When the point defect V_{In}⁰ (site 2 of 2) in tetragonal Ag15In4Sn (P4/mmm, tetragonal) (40-atom supercell, elemental reference states) is calculated with r²SCAN, the ΔEf is 0.8 eV.
When the (001) surface of monoclinic SrOsO3 (C2/m, monoclinic) (8.2 Å thin film) is calculated with r²SCAN, the average nearest-neighbor distance ⟨dNN⟩ is 1.978 Å, the geometric slab thickness excluding atomic radii is 6.746 Å and the shortest interatomic distance d_min is 1.733 Å.
When trigonal Ta5Mo (P-3m1, trigonal) is calculated with PBEsol, the density of states N(E) averaged over approximately EF ± 0.4 eV is 1.106 states/eV per atom.
We ran r²SCAN on tetragonal Hf5BN4 (I4/m, tetragonal) and found that its density of states N(E) averaged over approximately EF ± 0.4 eV is 0.236 states/eV per atom.
When a (0001) thin film of Sc4Ir2Si (thickness: approx. 15 Å, indexing: ordered cell) is calculated with PBEsol, the calculated band-gap energy is 0.0 eV.
When monoclinic RuRhCo2Ni (Cm, monoclinic) is calculated with PBEsol, the magnetization M is 0.5 μB per atom.
When the (010) surface of SrPS4 (P-1) (12.7 Å film) is calculated with HSE06, the calculated band-gap energy is 3.4 eV.
When the (11-20) surface of rhombohedral HgZn4S3Te2 (R3m, rhombohedral) (8.1 Å thin film) is calculated with HSE12, the electron affinity is 3.6 eV.
We ran PBEsol on vanadium on the W site in rhombohedral Cr2Hf2WC5 (R-3m, rhombohedral) (1-in-4 replacement) and found that its density of states N(E) averaged over approximately EF ± 0.4 eV is 0.463 states/eV per atom, its spin polarization ratio near the Fermi energy is 17.76 %, its total spin moment per cell is 4.022 Bohr magnetons and its largest local magnetic moment (spin contribution) is 1.293 Bohr magnetons.
When the (11-20) surface of KBiSeTe (R3m) (8.7 Å film) is calculated with GAM, the surface energy σ is 0.2 J/m2.
When tetragonal Fe2CoNi4 (I4/mmm, tetragonal) is calculated with MEAM (force field), the B0 is 189 GPa.
We ran LC-ωPBE on orthorhombic Cs3RbCd2Sn2Te8 (P222, orthorhombic) (remark: doubtful: it includes the strain energy of another functional's geometry) and found that its energy relative to the composition-weighted average of Rb2CdSnTe4 and Cs2CdSnTe4 in their I-42m forms is 1.820 meV per atom.